r²SCAN gives the (01-12) facet of rhombohedral ScIn(BO3)2 (space group R-3, rhombohedral) (outermost layer half a layer of B2O2, subsurface 2 O) a surface formation energy of 1.1 J m⁻².

r²SCAN predicts that the (001) surface of Y2Fe2Si2C (space group C2/m) (ending in YSi over Fe) has a surface formation energy of 1.3 J m⁻².

r²SCAN predicts that the (10-10) facet of trigonal Cr2N (space group P-31m, trigonal) (outermost layer Cr2N, subsurface Cr2N and Cr2N) has a surface formation energy of 2.2 J m⁻².

r²SCAN gives the (10-1) facet of triclinic AgPtF6 (space group P-1, triclinic) (outermost layer half a layer of F, subsurface F) a surface formation energy of 0.2 J m⁻².